r²SCAN gives Fe3Ni2Pd2 in Cmmm an interband ε<sub>2</sub> at 0.5 eV of 50, an interband ε<sub>2</sub> at 0.75 eV of 36, an interband ε<sub>2</sub> at 1 eV of 32, an interband ε<sub>2</sub> at 1.25 eV of 30, an interband ε<sub>2</sub> at 1.5 eV of 30 and an interband ε<sub>2</sub> at 2 eV of 25. r²SCAN predicts that BaAuIn6 in P4/mmm has an interband ε<sub>2</sub> at 0.5 eV of 55, an interband ε<sub>2</sub> at 0.75 eV of 32, an interband ε<sub>2</sub> at 1 eV of 30, an interband ε<sub>2</sub> at 1.25 eV of 25, an interband ε<sub>2</sub> at 1.5 eV of 24 and an interband ε<sub>2</sub> at 2 eV of 25. r2SCAN+rVV10 predicts that monoclinic K<sub>2</sub>TlSeS in No. 11 has an interband ε<sub>2</sub> at 3 eV of 1.9 and an interband ε<sub>2</sub> at 5 eV of 4.9. r²SCAN predicts that tetragonal ScRu<sub>2</sub>Al in No. 123 has an interband ε<sub>2</sub> at 0.5 eV of 54, an interband ε<sub>2</sub> at 0.75 eV of 23, an interband ε<sub>2</sub> at 1 eV of 20, an interband ε<sub>2</sub> at 1.25 eV of 17, an interband ε<sub>2</sub> at 1.5 eV of 12 and an interband ε<sub>2</sub> at 2 eV of 7.0. r²SCAN predicts that monoclinic SrAu<sub>2</sub>Zn<sub>3</sub> in No. 12 has an interband ε<sub>2</sub> at 0.5 eV of 106, an interband ε<sub>2</sub> at 0.75 eV of 81, an interband ε<sub>2</sub> at 1 eV of 46, an interband ε<sub>2</sub> at 1.25 eV of 33, an interband ε<sub>2</sub> at 1.5 eV of 25 and an interband ε<sub>2</sub> at 2 eV of 14. r²SCAN gives La3In2Ga4 in C2/m an interband ε<sub>2</sub> at 3 eV of 14 and an interband ε<sub>2</sub> at 5 eV of 9.4. r²SCAN gives tetragonal La<sub>2</sub>Ni<sub>3</sub>AgSi<sub>4</sub> in No. 115 an interband ε<sub>2</sub> at 3 eV of 11 and an interband ε<sub>2</sub> at 5 eV of 10. r²SCAN predicts that YTiGa in P4/nmm has an interband ε<sub>2</sub> at 3 eV of 12 and an interband ε<sub>2</sub> at 5 eV of 6.5. r²SCAN predicts that Ag2GaAl2 in P-3m1 has an interband ε<sub>2</sub> at 3 eV of 6.8 and an interband ε<sub>2</sub> at 5 eV of 2.1. r²SCAN predicts that tetragonal Pd<sub>8</sub>In<sub>2</sub>P in No. 123 has an interband ε<sub>2</sub> at 3 eV of 11 and an interband ε<sub>2</sub> at 5 eV of 5.3. r²SCAN gives cubic LuIn<sub>3</sub> in No. 221 an interband ε<sub>2</sub> at 3 eV of 10 and an interband ε<sub>2</sub> at 5 eV of 6.1. r²SCAN gives tetragonal Zr<sub>2</sub>PdAu in No. 123 an interband ε<sub>2</sub> at 0.5 eV of 61, an interband ε<sub>2</sub> at 0.75 eV of 48, an interband ε<sub>2</sub> at 1 eV of 35, an interband ε<sub>2</sub> at 1.25 eV of 21, an interband ε<sub>2</sub> at 1.5 eV of 16 and an interband ε<sub>2</sub> at 2 eV of 8.0. r²SCAN predicts that monoclinic Au<sub>4</sub>AlSn in No. 12 has an interband ε<sub>2</sub> at 3 eV of 11 and an interband ε<sub>2</sub> at 5 eV of 4.6. r²SCAN predicts that monoclinic Ti<sub>8</sub>C<sub>4</sub>O<sub>3</sub> in No. 12 has an interband ε<sub>2</sub> at 3 eV of 8.8 and an interband ε<sub>2</sub> at 5 eV of 8.2. r²SCAN gives monoclinic CuFeS<sub>4</sub> in No. 10 an interband ε<sub>2</sub> at 0.5 eV of 18, an interband ε<sub>2</sub> at 0.75 eV of 18, an interband ε<sub>2</sub> at 1 eV of 11, an interband ε<sub>2</sub> at 1.25 eV of 8.6, an interband ε<sub>2</sub> at 1.5 eV of 8.3 and an interband ε<sub>2</sub> at 2 eV of 9.2. r²SCAN predicts that tetragonal ZrIr<sub>2</sub>Si<sub>2</sub> in No. 129 has an interband ε<sub>2</sub> at 3 eV of 15 and an interband ε<sub>2</sub> at 5 eV of 11. r²SCAN gives tetragonal Ca<sub>4</sub>Pt<sub>2</sub>N in No. 139 an interband ε<sub>2</sub> at 0.5 eV of 18, an interband ε<sub>2</sub> at 0.75 eV of 5.3, an interband ε<sub>2</sub> at 1 eV of 2.6, an interband ε<sub>2</sub> at 1.25 eV of 6.3, an interband ε<sub>2</sub> at 1.5 eV of 6.3 and an interband ε<sub>2</sub> at 2 eV of 12. r²SCAN predicts that Y2Pt3GeSi4 in P-4m2 has an interband ε<sub>2</sub> at 0.5 eV of 63, an interband ε<sub>2</sub> at 0.75 eV of 41, an interband ε<sub>2</sub> at 1 eV of 26, an interband ε<sub>2</sub> at 1.25 eV of 22, an interband ε<sub>2</sub> at 1.5 eV of 20 and an interband ε<sub>2</sub> at 2 eV of 20. r²SCAN predicts that tetragonal TaPd<sub>6</sub>Ag in No. 123 has an interband ε<sub>2</sub> at 0.5 eV of 24, an interband ε<sub>2</sub> at 0.75 eV of 15, an interband ε<sub>2</sub> at 1 eV of 17, an interband ε<sub>2</sub> at 1.25 eV of 21, an interband ε<sub>2</sub> at 1.5 eV of 29 and an interband ε<sub>2</sub> at 2 eV of 48. r²SCAN predicts that orthorhombic BaCu<sub>2</sub>Si in No. 59 has an interband ε<sub>2</sub> at 0.5 eV of 24, an interband ε<sub>2</sub> at 0.75 eV of 27, an interband ε<sub>2</sub> at 1 eV of 27, an interband ε<sub>2</sub> at 1.25 eV of 19, an interband ε<sub>2</sub> at 1.5 eV of 19 and an interband ε<sub>2</sub> at 2 eV of 14. r²SCAN gives orthorhombic YMgZn<sub>3</sub> in No. 63 an interband ε<sub>2</sub> at 3 eV of 13 and an interband ε<sub>2</sub> at 5 eV of 5.2. r²SCAN predicts that Mg8Pt in I4/mmm has an interband ε<sub>2</sub> at 3 eV of 5.1 and an interband ε<sub>2</sub> at 5 eV of 1.7. r²SCAN gives monoclinic Sr<sub>2</sub>Pt<sub>2</sub>Ag in No. 15 an interband ε<sub>2</sub> at 0.5 eV of 35, an interband ε<sub>2</sub> at 0.75 eV of 30, an interband ε<sub>2</sub> at 1 eV of 23, an interband ε<sub>2</sub> at 1.25 eV of 15, an interband ε<sub>2</sub> at 1.5 eV of 14 and an interband ε<sub>2</sub> at 2 eV of 12. r²SCAN gives CaLaPdGa in Amm2 an interband ε<sub>2</sub> at 0.5 eV of 60, an interband ε<sub>2</sub> at 0.75 eV of 54, an interband ε<sub>2</sub> at 1 eV of 39, an interband ε<sub>2</sub> at 1.25 eV of 27, an interband ε<sub>2</sub> at 1.5 eV of 18 and an interband ε<sub>2</sub> at 2 eV of 12. r²SCAN gives BaPtSn2 in Cmcm an interband ε<sub>2</sub> at 3 eV of 13 and an interband ε<sub>2</sub> at 5 eV of 6.5. r²SCAN predicts that rhombohedral Ca<sub>4</sub>Pd<sub>2</sub>PtAg in No. 166 has an interband ε<sub>2</sub> at 3 eV of 5.0 and an interband ε<sub>2</sub> at 5 eV of 3.7. r²SCAN predicts that orthorhombic NbVMo<sub>14</sub> in No. 65 has an interband ε<sub>2</sub> at 0.5 eV of 26, an interband ε<sub>2</sub> at 0.75 eV of 22, an interband ε<sub>2</sub> at 1 eV of 26, an interband ε<sub>2</sub> at 1.25 eV of 30, an interband ε<sub>2</sub> at 1.5 eV of 32 and an interband ε<sub>2</sub> at 2 eV of 29. r²SCAN predicts that tetragonal Ba<sub>2</sub>Pd<sub>4</sub>GaAs<sub>3</sub> in No. 115 has an interband ε<sub>2</sub> at 3 eV of 5.9 and an interband ε<sub>2</sub> at 5 eV of 6.5. r²SCAN predicts that tetragonal Nb<sub>5</sub>Mo<sub>4</sub>Ir in No. 123 has an interband ε<sub>2</sub> at 0.5 eV of 154, an interband ε<sub>2</sub> at 0.75 eV of 77, an interband ε<sub>2</sub> at 1 eV of 60, an interband ε<sub>2</sub> at 1.25 eV of 48, an interband ε<sub>2</sub> at 1.5 eV of 41 and an interband ε<sub>2</sub> at 2 eV of 26. r²SCAN predicts that Hf in Im-3m has an interband ε<sub>2</sub> at 0.5 eV of 78, an interband ε<sub>2</sub> at 0.75 eV of 20, an interband ε<sub>2</sub> at 1 eV of 7.9, an interband ε<sub>2</sub> at 1.25 eV of 5.9, an interband ε<sub>2</sub> at 1.5 eV of 5.4 and an interband ε<sub>2</sub> at 2 eV of 5.1. r²SCAN gives hexagonal CoAl<sub>3</sub> in No. 194 an interband ε<sub>2</sub> at 0.5 eV of 7.9, an interband ε<sub>2</sub> at 0.75 eV of 8.4, an interband ε<sub>2</sub> at 1 eV of 5.0, an interband ε<sub>2</sub> at 1.25 eV of 5.3, an interband ε<sub>2</sub> at 1.5 eV of 10 and an interband ε<sub>2</sub> at 2 eV of 21. r²SCAN predicts that orthorhombic Zr<sub>2</sub>TiRh<sub>2</sub>In<sub>3</sub> in No. 38 has an interband ε<sub>2</sub> at 0.5 eV of 63, an interband ε<sub>2</sub> at 0.75 eV of 49, an interband ε<sub>2</sub> at 1 eV of 44, an interband ε<sub>2</sub> at 1.25 eV of 37, an interband ε<sub>2</sub> at 1.5 eV of 35 and an interband ε<sub>2</sub> at 2 eV of 23.